Calculated properties

- ThNiBN in P4/nmm: r²SCAN atomic volume 12.6 A^3/atom
- PbMgF₄ in Cmc2₁: HSE theoretical band gap 6.38 eV
- Cr₄GeS₈ in F4̄3m: r²SCAN formation enthalpy -0.88 eV per atom
- PbIn2O5 in Pnma: HSE formation enthalpy -1.20 eV per atom
- PaVB₄ in Pbam: r²SCAN net magnetic moment μ 0.00 μ_B/atom
- Ti₄PN₂ in Cmcm: r²SCAN net magnetic moment μ 0.00 μ_B/atom
- Ga3SiCN3 in Pmn21: r2SCAN+rVV10 atomic volume 11.0 A^3/atom
- YPd3Al2 in Imma: r2SCAN+rVV10 atomic volume 17.2 A^3/atom
- BiScTe₃ in R3m: vdW-DF-cx net magnetic moment μ 0.00 μ_B/atom
- lutetium oxysulfide in P3̄m1: the study of doping limits (r2SCAN, against HSE06's band edges) CBM energy minus n-type Fermi-level pinning energy -0.57 eV, lowest Fermi level attainable by p-type doping, referenced to the VBM 0.04 eV
- In₃Sn in C2/m, (100) surface: RPBE specific surface energy 0.22 J m⁻²
- BaNdEuNbO₆ in P1̄: r²SCAN atomic volume 15.2 A^3/atom
- Si₂BP in I4̄2d: an optimally tuned hybrid theoretical band gap 0.97 eV
- Pd5Au7 in C2/m, (100) surface: RPBE specific surface energy 0.89 J m⁻²
- Sr4Zr3O10 in Fmm2, (100) surface: r²SCAN (remark: perhaps lowered by a distortion) specific surface energy 1.07 J m⁻²
- Nb25S48 in Cm: r2SCAN+rVV10 atomic volume 19.3 A^3/atom
- Ir2Ga5 in C2/c, (10-1) surface: r²SCAN specific surface energy 1.06 J m⁻²
- CaCdO2 in Pnma, no spin: r²SCAN density 5.71 g/cm³, cohesive energy per atom 4.40 eV per atom
- CuRh₂Te₄ in Fd3̄m, (111) surface: r²SCAN specific surface energy 0.68 J m⁻²
- AlVO₃ in R3̄: HSE static relative permittivity 13.7
- Cd₈Si₈CSb₁₅ in C2: HSEsol net magnetic moment μ 0.00 μ_B/atom
- Sr₂₄HfTi₇O₄₀ in I4̄m2: r2SCANh atomic volume 15.2 A^3/atom
- Ti₃AlC₄ in Pm3̄m, interstitial sulfur: r²SCAN change in total magnetization of the cell upon insertion of one S atom 0.00 μ_B
- HfSn₃O₈ in P2: r²SCAN compression modulus 198 GPa
- CaCuSi₂ in P2₁/m: r²SCAN density 3.76 g/cm³, energy above the lowest-energy combination of other phases 34 meV per atom, cohesive energy per atom 4.26 eV per atom, total density of states (TDOS) at E_F 0.18 per eV per atom
- Cs4K2Au in I4/mmm, (103) surface: r²SCAN (remark: perhaps lowered by a distortion) specific surface energy 0.09 J m⁻²
- Sc₂Mg₃Co in P4/mmm, (001) surface: r²SCAN specific surface energy 0.81 J m⁻²
- LaBN2 in P-1: HSE net magnetic moment μ 0.00 μ_B/atom
- Ca2CdAs2 in Cmc21, (130) surface: r²SCAN ionisation energy 3.68 eV
- TeSe3O in P1, Sn on Te's site: r2SCAN+rVV10, against HSE06's band edges acceptor charge transition level referenced to the VBM 0.97 eV, trap depth of the deepest defect level, relative to the nearest band edge 0.87 eV
- Mg₂Ag₅Sn in Pbam: MS2 density 8.12 g/cm³, total density of states (TDOS) at E_F 0.28 per eV per atom
- Zr₂Ir in Pnma: r²SCAN density 10.10 g/cm³, energy above the lowest-energy combination of other phases -24 meV per atom, cohesive energy per atom 6.93 eV per atom, total density of states (TDOS) at E_F 0.77 per eV per atom